## tetragonal YAg2Zn2V3O12 (I41/acd, tetragonal)
r²SCAN results
density: 5.38 g/cm³
energy above competing phases: 36 meV/atom
cohesive energy: 5.27 eV/atom

## zinc blende manganese telluride
r²SCAN+rVV10 results
density: 4.91 g/cm³
energy above competing phases: 29 meV/atom
cohesive energy: 3.52 eV/atom
observed: MnTe (P63/mmc): cohesive energy = 585 kJ/mol (heats of formation); MnTe (hexagonal, P63/mmc): density = 6 g/cm³ (298 K)

## hexagonal MoZn2 (P63/mmc, hexagonal)
r²SCAN results
density: 9.16 g/cm³
energy above competing phases: 37 meV/atom
cohesive energy: 2.88 eV/atom
states at Fermi level: 0.44 per eV per atom

## monoclinic La2RuIrB2 (P21, monoclinic)
PBEsol results
density: 8.83 g/cm³
energy above competing phases: 85 meV/atom
states at Fermi level: 0.50 per eV per atom

## MgIn2As2Se2S2 (P-3m1)
r²SCAN+rVV10 results
density: 4.63 g/cm³
energy above competing phases: 47 meV/atom
cohesive energy: 3.48 eV/atom
states at Fermi level: 0.01 per eV per atom

## orthorhombic Dy3NiGe2 (Pnma, orthorhombic)
r²SCAN results
density: 8.67 g/cm³
energy above competing phases: -16 meV/atom
states at Fermi level: 0.41 per eV per atom

## monoclinic PbSnS2 (P21/m, monoclinic)
r²SCAN+rVV10 results
density: 6.40 g/cm³
energy above competing phases: 7 meV/atom
cohesive energy: 3.77 eV/atom
observed: PbSnS2 (teallite, Pnma): density = 6.5 g/cm³ (298 K, X-ray cell volume)

## rhombohedral Sn2TeI2 (R-3m, rhombohedral)
r²SCAN+rVV10 results
density: 5.54 g/cm³
energy above competing phases: 13 meV/atom
cohesive energy: 2.88 eV/atom